a single Au adatom on monolayer MoSe2 by r²SCAN+rVV10 -> nearest Se neighbor distance at the minimum-energy binding site 2.79 Å, elevation above the unadsorbed surface's outermost atom at the energetically lowest site 2.06 Å, Bader charge at the most stable site -0.06 e, absolute Hirshfeld spin moment of the adatom at its most stable site 0.51 μB
isolated Au atom adsorbed on 1L-WSe2 at +3% biaxial strain by r²SCAN+rVV10 -> nearest Se neighbor distance in the transition-state geometry of the most favorable hop 2.47 Å, adatom height at the transition state of the easiest hop, relative to the clean surface's outermost atom 2.35 Å, q_Bader at the saddle point of the easiest hop -0.16 e, magnitude of the adatom's Hirshfeld magnetic moment (spin only) at the easiest hop's transition state 0.65 μB
single Na atom adsorbed on monolayer 1T-PtSe2 by r²SCAN+rVV10 (remark: may depend on the cell and k-mesh) -> nearest Se neighbor distance at the minimum-energy binding site 2.89 Å, elevation above the unadsorbed surface's outermost atom at the energetically lowest site 1.97 Å, Bader charge at the most stable site 0.88 e, absolute Hirshfeld spin moment of the adatom at its most stable site 0.01 μB